Computed values

crystal, symmetry, case, functional, remark, result
BiZn2Cs2P, "P-6m2, #187", -, r2SCAN, -, reflectance at 589 nm 30.08 %; refractive index at 589 nm 3.111; extinction coefficient at 589 nm 0.948; refractive index at 193 nm 1.225; extinction coefficient at 193 nm 1.593
W2Si, "P-31m, #162", +1% biaxial strain in the (0001) plane, r2SCAN, -, reflectance at 589 nm 49.62 %; refractive index at 589 nm 4.456; extinction coefficient at 589 nm 2.369; refractive index at 193 nm 1.639; extinction coefficient at 193 nm 2.682
Mo3Cr4, "C2/m, #12", +2.25% biaxial strain in the (001) plane, BEEF-vdW, -, reflectance at 589 nm 65.42 %; refractive index at 589 nm 3.890; extinction coefficient at 589 nm 4.592; refractive index at 193 nm 0.691; extinction coefficient at 193 nm 2.685
Cu2SrSiTe4, "I222, #23", -, r2SCAN, -, reflectance at 589 nm 31.03 %; refractive index at 589 nm 3.432; extinction coefficient at 589 nm 0.512; refractive index at 193 nm 1.534; extinction coefficient at 193 nm 2.122
Ru2MoNb3, "P4/mmm, #123", -, WC, -, reflectance at 589 nm 65.67 %; refractive index at 589 nm 4.097; extinction coefficient at 589 nm 4.665; refractive index at 193 nm 0.866; extinction coefficient at 193 nm 3.003
Ge2SiN4, "I-42d, #122", +1% uniaxial strain along [001], G0W0+BSE, -, reflectance at 589 nm 14.46 %; refractive index at 589 nm 2.228
Zn3Pb3S2Te4, "P4mm, #99", -, r2SCAN, -, reflectance at 589 nm 44.94 %; refractive index at 589 nm 4.545; extinction coefficient at 589 nm 1.507; refractive index at 193 nm 1.152; extinction coefficient at 193 nm 1.863
NbNiO3, "R-3c, #167", -, r2SCAN, doubtful: two programs disagree under PBEsol, reflectance at 589 nm 22.62 %; extinction coefficient at 589 nm 1.110; extinction coefficient at 193 nm 1.343